Calculated properties

interstitial O2 molecule in amorphous In-Ga-Zn oxide (In:Ga:Zn = 10:1:1), at a site beside a void where it rests at charge 0 as a triplet O2 molecule, with O bonded to In at 2.61 Å, and O bonded to Zn at 2.40 Å, Fermi level at the conduction band minimum, against O2 gas / r²SCAN (remark: a learned potential made the glass; not checked against measurements, and a related check on crystals missed; without dispersion; one site in one model; in a larger cell the conduction band may take its electrons) / defect formation energy, q = -2 0.61 eV
CH2C/θ-CuAl2(001) (Al-terminated) / r2SCAN+rVV10//rev-vdW-DF2 (remark: the same calculation in rev-vdW-DF2 missed its lab check) / formation energy ΔEf with respect to gaseous CH4 and H2 2.50 eV
H* on Rh(111) with 4.0 pre-adsorbed CH* per nm², supercell area of 1.01 nm² / r2SCAN+rVV10//rev-vdW-DF2 (remark: the same calculation in rev-vdW-DF2 missed its lab check on clean surfaces; the slab's lower magnetic state isn't used) / energy of formation from H2(g) -0.59 eV / change in adsorbate binding energy from the clean surface (positive = weakened, negative = strengthened) 0.05 eV
N_O in low-density a-InGaZnO4 (5.53 g/cm³), oxygen position formerly bound to gallium (1.87 Å) and indium (2.11, 2.24, 2.42 Å), electron chemical potential at the CBM, atomic references ½N2 and ½O2 / HSE (remark: a learned potential made the glass; not checked against measurements, and a related check on crystals missed; one site in one model; includes a lasting rearrangement of the glass) / defect formation energy, q = +1 5.05 eV
CH3N(C)CH2CHCH2 adsorbate on Ni(111) / r2SCAN+rVV10//rev-vdW-DF2 (remark: the same calculation in rev-vdW-DF2 missed its lab check) / formation energy (gas-phase references: CH4, NH3, H2) 5.05 eV
N on O's site in amorphous In2O3, at an O site originally bonded to In at 2.12 Å, In at 2.15 Å, In at 2.17 Å, In at 2.47 Å, Fermi level at the conduction band minimum, against ½N2 and ½O2 / HSE06 (relaxed in HSE06) (remark: a learned potential made the glass; not checked against measurements, and a related check on crystals missed; one site in one model) / defect formation energy, q = 0 4.59 eV / defect formation energy, q = -1 4.13 eV
a vacancy of Ti in amorphous Ti47N33O20, mean over sites / PBEsol on r2SCAN geometries (remark: not checked against measurements; a learned potential made the glass; sites were chosen for an easy hop of the host's atom) / E_vac^f (reference: elemental bulk Ti) 2.65 eV
Cl_O in amorphous In-Ga-Zn-O (In:Ga:Zn = 1:2:1), in place of O that was bonded to Ga at 1.95 and 1.98 Å, Zn at 2.03 Å and In at 2.16 Å, Fermi energy at the conduction band edge, with respect to ½Cl2 and ½O2 / DD-PBE0 (remark: a learned potential made the glass; not checked against measurements; one site in one model) / defect formation energy, q = +1 2.04 eV / defect formation energy, q = -1 2.25 eV